DFT results

crystal	symmetry	functional	energy separation between the two highest valence bands [eV]
Ca₄Al₆PoO₁₂	#217	r²SCAN	0.00
Na₂HfGeTe₄	#10	r2SCAN+rVV10	0.37